DFT results

Task: estimate the RPBE ΔSCF on r2SCAN+rVV10 geometries result for a Si atom (in C3H9Si; bonded to 3 C, and to O of the surface) of reacted SiMe3Cl (split into C3H9Si (on O) and Cl (on Ir)) on (111) surface of iridium with 25% of its fcc hollows occupied by oxygen in a 2×2 superstructure (coverage 0.98 per nm²) (remark: not checked against measurements; other products may be lower).
Answer: Si 2p3/2 core-level shift (CLS) referenced to Si with 3 C and one Cl as neighbors in the free chlorotrimethylsilane molecule, with the adsorbate-free substrate's work function added -1.13 eV

Q: What does HSE06 give for the O-Si pair (Oᵢ–Si(Ga)) in ZnGaInO₄ (P2/m) (with its cations ordered, in its lowest form at each charge) (remark: not checked against measurements)?
A: The lowest of the three principal elastic dipole components, charge -1, Fermi level pinned to the VBM (positive = lattice dilation) is -3.6 eV, the intermediate principal component of the defect elastic dipole in charge state -1, Fermi energy at the valence-band maximum, positive for a defect that expands the host is 5.5 eV and the maximum eigenvalue of the elastic dipole tensor Pij for q = -1 and EF = E_VBM (positive = expansive) is 10.7 eV.

Q: What does r2SCAN+rVV10 give for wz-Al₀.₆₇Sc₀.₃₃N with a cation-site La concentration of 8.33% ((0001) film at +1% biaxial strain, one quasi-random Al28Sc16La4N48 cell)?
A: The volume per cation is 24.67 Å3, the axial ratio c/a is 1.499, the mean internal coordinate u is 0.4018 and the half the trace of the in-plane stress tensor (tensile positive) is 2.5 GPa.

Task: estimate the PBEsol (partly with r2SCAN force constants) + T-matrix and Boltzmann transport result for H on the As site in AlAs (charge +2, H relaxed off the site, no free-carrier scattering) (remark: the same calculation in r2SCAN missed its lab check on dopants that give free carriers; the defect's scattering is probably a little low).
Answer: phonon thermal conductivity at 300 K and a defect density of 1 × 10¹⁷ cm⁻³ 70.2 W/m-K, lattice component of the thermal conductivity at 300 K with 1 × 10¹⁸ defects per cm³ 67.1 W/m-K, lattice thermal conductivity at 300 K for a defect concentration of 1 × 10¹⁹ cm⁻³ 49.6 W/m-K, lattice contribution to the thermal conductivity at 300 K with 1 × 10²⁰ defects per cm³ 20.4 W/m-K and lattice thermal conductivity at 300 K for a defect concentration of 1 × 10²¹ cm⁻³ 6.50 W/m-K

Q: What does r2SCAN+rVV10 give for one HCl molecule in a-SiCN:H with 39 at.% H (modeled as Si₃₆N₂₂C₂₈H₅₄) (at one cell's lowest site, centred 2.37 Å from the nearest atom of the undisturbed glass, closest contact H to N 2.00 Å) (remark: not checked against measurements; the glass is a bond-switching model; for the intact gas, which may also react with the glass)?
A: The incorporation energy relative to the isolated gas species (negative if bound) is -0.38 eV and the ΔZPE of dissolution is 0.06 eV.

Q: What does r2SCAN + Landauer transport give for O solute at the Σ5(001) twist GB in bcc Mo (interstitial, 2.01 solute atoms per nm²) (remark: this method missed its lab check on pure metals' clean boundaries; may not be converged)?
A: The RA_doped − RA_clean is 0.3 fΩ m², the RA product is 1.41 fΩ m², the R̄ is 63.6 % and the Landauer conductance per unit cross-sectional area is 0.4503 ×10¹⁵ S/m².

Q: What does r2SCAN on HSE06 geometries give for an In-vacancy complex (V(Si)–In(Si)) in Si (charge -2, spin 1/2, about C2h symmetry, nucleus: Si with 3 Si at 2.34 to 2.38 Å and 1 In at 2.81 Å, 3.76 Å from the atom with the most spin, mean of 2 alike) (remark: rough, as it's sensitive to the k-mesh; the isotropic part lacks core polarization)?
A: The isotropic ²⁹Si hyperfine parameter A_iso is 28.8 MHz and the ²⁹Si anisotropic HFCC A_aniso (A∥ = A_iso + 2A_aniso) is 0.67 MHz.

Task: estimate the r2SCAN+rVV10 result for the reaction MoF6 → MoF5* + F* at a full inhibitor layer of bis(dimethylamino)dimethylsilane (bound by SiMe2(NMe2)2 + H* → SiC4H12N* + C2H7N; 2.1 per nm²), less one molecule per cell, on amorphous SiO₂ with 4.1×10¹⁴ OH/cm² (1.45 nm² cell) (remark: one patch of a glass that a learned potential made; the reference layer relaxed to a lower form; the slab has a lower form).
Answer: reacting Mo-O distance at the transition state 1.93 Å, reacting F-Si distance at the transition state 1.66 Å, reacting Mo-F distance at the transition state 2.30 Å and reacting O-Si distance at the transition state 2.36 Å

Q: What does r2SCAN+rVV10 give for an uncharged 180° domain wall in an SnS-type monolayer of GeS (started on a row with an upper metal, two walls per 10 cells) (remark: not checked against measurements; the wall may be at a saddle, and functionals differ widely)?
A: The σDW (negative if stripe domains are more stable) is 224.38 meV/Å, the wall width (from the steepest gradient between rows) is 4.2 Å and the polar displacement ratio u_max/u0 (peak between walls over uniform layer) is 1.08.

Q: What does r2SCAN+rVV10 give for the reaction HfI2* + 2 F* → Hf vacancy + HfF2I2(g) at a top Hf atom (originally bonded to 5 F and 1 O) on amorphous HfO2 with 6.7 F per nm² (1.19 nm² cell) (remark: not checked against measurements; a state may be metastable; one patch of a glass that a learned potential made; the surface is metastable, as it has a lower form)?
A: The energy required for desorption of the etch product is 4.22 eV.

Task: estimate the r2SCAN+rVV10 result for a single adsorbed Cu atom on Cu(111) surface-alloyed with Mg to 25% of the top layer (remark: the added element's arrangement is assumed).
Answer: closest Cu separation at the diffusion saddle point (lowest-barrier hop) 2.21 Å, elevation above the unadsorbed surface's outermost atom at the activated state of the easiest hop 1.35 Å, Bader charge at the transition state of the lowest-barrier hop -0.36 e and absolute value of the Hirshfeld-projected spin moment on the adatom, easiest-hop TS 0.00 Bohr magnetons

Q: What does PBEsol give for an Ag interstitial in alpha-Al₂O₃ (R3̄c) (in the lowest form on its migration path) (remark: a rival form or path lies close; not checked against measurements)?
A: The relaxation volume at charge +2, Fermi level at the top of the valence band is 21.5 Å3 and the V_rel (q = +2, EF = CBM) is 37.9 Å3.